compound, symmetry, system, expt., theory, remark, formation energy [eV/atom]
ordered In0.75Al0.25Sb, C2/m, -, -, PBEsol, -, 0.01
Sc5GeS5, C2/m, -, -, r2SCAN, -, -2.01
BiTeSe4, P2/m, "sheet, 1 layer", -, rVV10, -, 0.07
LaSc3N2O3, Cm, -, -, MACE-MPA-0+D3(BJ) (machine-learned potential), -, -2.71
Cs3F2Cl, P-3m1, -, -, PBEsol, -, -2.43
ordered Hg0.4Zn0.6Te, R3m, -, -, HSE06, -, -0.46
Cs3Al2GaBi3H3, R3, -, -, PBEsol, -, -0.28
PdPtS4, Fdd2, -, -, r2SCAN, -, -0.22
Zr2Pd2InSb, I-42d, -, -, HSE06, -, -0.92
SnSi8C, R3m, -, -, r2SCAN, doubtful: it includes the strain energy of another functional's geometry, 0.30
Ru4NiAl3Ge2, C2/m, -, -, r2SCAN, -, -0.57
hexagonal niobium disilicide, -, -, formation enthalpy = -138 kJ/mol (298 K), r2SCAN, -, -0.53
Ca6SiGeO2, Fm-3m, -, -, r2SCAN, -, -1.69
Pd3NiSb8, R-3, -, -, r2SCAN, -, -0.29
9R-barium metagermanate, -, -, -, SCAN+rVV10, -, -2.54
Pb4Sn4Te5Se3, Cm, -, -, SOGGA11, doubtful: it includes the strain energy of another functional's geometry, -0.36